r2SCAN+rVV10 predicts that Rh on Mg's site in MgZnSe2 (P-4m2) (an ordered alloy) has a distance from the Rh atom to its nearest neighbour, Se (charge -1) of 2.52 Å and a displacement of the Rh atom from the lattice site (charge -1) of 0.28 Å.